DFT results

amorphous Hf59La22Ti19 oxide / r2SCAN meta-GGA (remark: a learned potential made the glass) / DC dielectric constant 20.9
amorphous As30Ge30Te40 / r²SCAN+rVV10 (remark: a learned potential made the glass) / volumetric mass density 5.226 g/cm³ / elastic modulus (E) 25.8 GPa / mean coordination number 2.95 / bond length (mean) 2.591 Å / energy of formation ΔEf 0.0756 eV atom⁻¹
non-crystalline B21Fe61P18 / r2SCAN meta-GGA (remark: a learned potential made the glass) / volumetric mass density 6.692 g/cm³ / mean coordination number 11.3 / bond length (mean) 2.417 Å / energy of formation ΔEf -0.0847 eV atom⁻¹
Ge15Sb14Te71 glass / r²SCAN with HSE06's shift (remark: a learned potential made the glass; this method failed a lab check: Tauc gap, between like materials) / calculated E_Tauc 0.573 eV
amorphous In55Al29Zn16 oxide / r²SCAN with HSE06's shift (remark: a learned potential made the glass) / index of refraction at 633 nm 1.962
Zr0.48Al0.29Ta0.23O1.97 glass / r²SCAN+rVV10 (remark: a learned potential made the glass) / volumetric mass density 5.739 g/cm³ / elastic modulus (E) 131 GPa / average cation coordination number 5.86 / bond length (mean) 2.029 Å / energy of formation ΔEf -3.38 eV atom⁻¹
Se71Si29 glass / r²SCAN with HSE06's shift (remark: a learned potential made the glass) / index of refraction at 1550 nm 2.145
amorphous Ta74La19Si7 oxide / r2SCAN meta-GGA (remark: a learned potential made the glass) / DC dielectric constant 19.3
Ga17Se83 glass / r²SCAN+rVV10 (remark: a learned potential made the glass) / volumetric mass density 4.444 g/cm³ / elastic modulus (E) 18.0 GPa / mean coordination number 2.48 / bond length (mean) 2.397 Å / energy of formation ΔEf -0.187 eV atom⁻¹
Zr0.31Hf0.28Ta0.23Ti0.18O2.115 glass / r2SCAN meta-GGA (remark: a learned potential made the glass) / DC dielectric constant 19.6
Ge34Se43Te23 glass / r²SCAN with HSE06's shift (remark: a learned potential made the glass) / index of refraction at 1550 nm 2.994
Si–H glass (57 at.% Si and 43 at.% H, mass density 2.019 g cm⁻³) / r2SCAN meta-GGA (remark: a learned potential made the glass) / DC dielectric constant 11.3
amorphous Ge13Nb10Al5Te72 oxide / r²SCAN with HSE06's shift (remark: a learned potential made the glass) / calculated E_Tauc 3.77 eV / index of refraction at 633 nm 2.117
amorphous Ge13Te53Se34 / r²SCAN+rVV10 (remark: a learned potential made the glass) / volumetric mass density 5.086 g/cm³ / elastic modulus (E) 17.3 GPa / mean coordination number 2.34 / bond length (mean) 2.595 Å / energy of formation ΔEf -0.000457 eV atom⁻¹
In0.89Sn0.11O1.55 glass / r²SCAN+rVV10 (remark: a learned potential made the glass) / volumetric mass density 6.805 g/cm³ / elastic modulus (E) 107 GPa / average cation coordination number 5.63 / bond length (mean) 2.147 Å / energy of formation ΔEf -1.78 eV atom⁻¹
Si0.79Mg0.21O1.79 glass / r2SCAN meta-GGA (remark: a learned potential made the glass) / per-atom formation energy -2.892 eV atom⁻¹
In0.4Ga0.23W0.19Zn0.18O1.695 glass / r²SCAN+rVV10 (remark: a learned potential made the glass) / volumetric mass density 6.380 g/cm³ / elastic modulus (E) 87.2 GPa / average cation coordination number 5.06 / bond length (mean) 2.015 Å / energy of formation ΔEf -1.93 eV atom⁻¹
Ge13Se50Te37 glass / r²SCAN with HSE06's shift (remark: a learned potential made the glass; this method failed a lab check: Tauc gap, between like materials) / calculated E_Tauc 0.880 eV
As15Ge18Se22.1Te44.9 glass / HSE06 hybrid DFT (remark: a learned potential made the glass) / calculated bandgap energy with band tails omitted 1.52 eV
amorphous Ti50Ge41Ta9 oxide / r²SCAN with HSE06's shift (remark: a learned potential made the glass) / calculated E_Tauc 4.42 eV / index of refraction at 633 nm 2.051
As26Se34Te40 glass / r²SCAN with HSE06's shift (remark: a learned potential made the glass; this method failed a lab check: Tauc gap, between like materials) / calculated E_Tauc 0.864 eV
Al0.6Sr0.21Hf0.19O1.49 glass / r²SCAN+rVV10 (remark: a learned potential made the glass) / volumetric mass density 4.742 g/cm³ / elastic modulus (E) 104 GPa / average cation coordination number 5.23 / bond length (mean) 2.095 Å / energy of formation ΔEf -3.35 eV atom⁻¹
amorphous Si70N19H11 at 2.304 g/cm³ / r2SCAN meta-GGA (remark: a learned potential made the glass) / DC dielectric constant 13.4
amorphous Si74Y26 oxide / r2SCAN meta-GGA (remark: a learned potential made the glass) / DC dielectric constant 6.62
Zr0.6La0.18Nb0.13Ta0.09O2.02 glass / r²SCAN with HSE06's shift (remark: a learned potential made the glass) / calculated E_Tauc 4.64 eV / index of refraction at 633 nm 2.167
In0.5Sn0.28Al0.16Zn0.06O1.61 glass / r2SCAN meta-GGA (remark: a learned potential made the glass) / DC dielectric constant 15.0
La0.62Nb0.38O1.88 glass / r2SCAN meta-GGA (remark: a learned potential made the glass) / DC dielectric constant 23.2
S11Sb60Te29 glass / r²SCAN with HSE06's shift (remark: a learned potential made the glass) / index of refraction at 1550 nm 5.250
Sn0.72Si0.17W0.11O2.11 glass / r²SCAN+rVV10 (remark: a learned potential made the glass) / volumetric mass density 5.895 g/cm³ / elastic modulus (E) 103 GPa / average cation coordination number 5.48 / bond length (mean) 1.991 Å / energy of formation ΔEf -1.97 eV atom⁻¹
B–N–H glass (59 at.% B, 33 at.% N and 8 at.% H, mass density 2.444 g cm⁻³) / r²SCAN with HSE06's shift (remark: a learned potential made the glass; this method failed a lab check: refractive index) / index of refraction at 633 nm 2.657
Ge27S73 glass / r2SCAN meta-GGA (remark: a learned potential made the glass) / DC dielectric constant 5.42
amorphous Ti59Hf25Zr10Al6 oxide / r2SCAN meta-GGA (remark: a learned potential made the glass) / DC dielectric constant 26.7